- hexagonal Ti6Si2C (No. 189): revTPSS (remark: doubtful: it includes the strain energy of another functional's geometry) enthalpy of mixing ΔH_mix from the P-62m end members Ti2Si and Ti2C -78.26 meV atom⁻¹